Simulation summary

When Ge on At's site in GeAt4O12 (P-1) (site 2i at 0.01 0.72 0.33, in equilibrium with the phases into which the crystal would decompose) is calculated with r2SCAN with HSE06 band edges, the formation energy for EF in the middle of the band gap is 1.68 eV.
We ran r2SCAN+rVV10 with HSE06 band edges on substitutional Cr on the As site in As2O6S (P21212) and found that its charge-state transition level (+/2+) referenced to the VBM is 0.35 eV.